First-principles data

ωB97X-D3(BJ) predicts that gaseous AlCl2(dmp) (name: dichloro(3-dimethylaminopropyl)aluminium) has a Al-Cl distance (center to ligand) of 2.135 Å, a Al-C distance (center to ligand) of 1.961 Å, a Al-N distance of 2.020 Å, a smallest C-Al-Cl angle of 115 degrees, a largest C-Al-Cl angle of 123 degrees and a C-Al-N angle of 92 degrees.
ωB97X-D3(BJ) gives an intermediate of the gas-phase ligand exchange WCl5 + AlI3 → WCl4I + AlClI2 (doublet, with both the old and the new bonds) a Al-Cl distance (bond that the reaction forms) of 2.24 Å and a Al-Cl Mayer bond order (bond that the reaction forms) of 0.75.
ωB97X-D3(BJ) gives gaseous AlCl(NHMe)⁺ (singlet, cation of: chloro(methylamido)aluminium) a Al-Cl distance of 2.003 Å, a Al-N distance of 1.707 Å and a Cl-Al-N angle of 179 degrees.
ωB97X-D3(BJ) gives an intermediate of the gas-phase ligand exchange Al(CH3)2Cl + Zn(C2H5)2 → Al(C2H5)(CH3)2 + Zn(C2H5)Cl (singlet, with both the old and the new bonds) a Al-Cl distance (bond that the reaction breaks) of 2.28 Å, a Al-Cl Mayer bond order (bond that the reaction breaks) of 0.58, a Zn-C distance (bond that the reaction breaks) of 2.12 Å, a Zn-C Mayer bond order (bond that the reaction breaks) of 0.57, a Al-C distance (bond that the reaction forms) of 2.15 Å and a Al-C Mayer bond order (bond that the reaction forms) of 0.52.
ωB97X-D3(BJ) predicts that the product complex for the gas-phase ligand-exchange reaction CrO2Cl2 + AlH3 → CrH(O)2Cl + AlH2Cl (calculated as a singlet) has a Al-Cl distance (bond that the reaction forms) of 2.08 Å and a Al-Cl Mayer bond order (bond that the reaction forms) of 1.22.
ωB97X-D3(BJ) gives the gas-phase ligand-exchange TS for MoO2Cl2 + Al(CH3)3 → MoO2(CH3)Cl + Al(CH3)2Cl (singlet pathway) a Al-Cl distance (forming bond) of 4.31 Å and a Al-Cl Mayer bond order (forming bond) of 0.00.
ωB97X-D3(BJ) gives gaseous AlCl3(PMe3)⁺ (doublet, cation of: trichloro(trimethylphosphine)aluminium) a Al-Cl distance (center to ligand) of 2.072 Å, a Al-P distance of 2.788 Å, a Cl-Al-Cl angle of 120 degrees, a smallest Cl-Al-P angle of 87 degrees and a largest Cl-Al-P angle of 88 degrees.
ωB97X-D3(BJ) predicts that the product complex of the gas-phase ligand exchange Nb(CH3)3Cl2 + AlH3 → NbH(CH3)3Cl + AlH2Cl (singlet) has a Al-Cl distance (bond that the reaction forms) of 2.11 Å and a Al-Cl Mayer bond order (bond that the reaction forms) of 1.12.